| Crystal | Symmetry | Theory | Remark | Result | observed |
|---|---|---|---|---|---|
| CuZnV2O6 | P1 | r2SCAN+U | the magnetic order is undecided | maximum local moment m_max 0.75 μ_B; saturation magnetization 0.00 T | - |
| CuZnFe4O8 | F-43m | r2SCAN+U | - | maximum local moment m_max 3.98 μ_B; saturation magnetization 0.00 T; ferromagnetic stabilization energy relative to the lowest competing magnetic order -51 meV per magnetic atom | Cu0.5Zn0.5Fe2O4 (alloy, Fd-3m): saturation moment per atom 0.671 μB |
| Mn3TiTc2O9 | Cc | r2SCAN+U | - | maximum local moment m_max 4.14 μ_B; saturation magnetization 0.00 T; ferromagnetic stabilization energy relative to the lowest competing magnetic order -113 meV per magnetic atom | - |
| Ni7Mn23O40 | P-1 | r2SCAN+U | - | maximum local moment m_max 3.97 μ_B; ferromagnetic stabilization energy relative to the lowest competing magnetic order -28 meV per magnetic atom | - |
| CrAgAl2 | P-3m1 | r²SCAN | the magnetic order is undecided | maximum local moment m_max 2.81 μ_B; saturation magnetization 0.00 T; Fermi-level spin polarization magnitude 0.00 % | - |
| CuPt2ScO6 | P2 | r²SCAN | - | maximum local moment m_max 0.64 μ_B; ferromagnetic stabilization energy relative to the lowest competing magnetic order -5 meV per magnetic atom | - |
| KIrO4 | I4_1/a | r²SCAN | - | maximum local moment m_max 0.55 μ_B; saturation magnetization 0.00 T; ferromagnetic stabilization energy relative to the lowest competing magnetic order -7.9 meV per magnetic atom | - |
| La3Th4Ga3 | P-1 | r²SCAN | - | maximum local moment m_max 0.03 μ_B; saturation magnetization 0.01 T; Fermi-level spin polarization magnitude 7 % | - |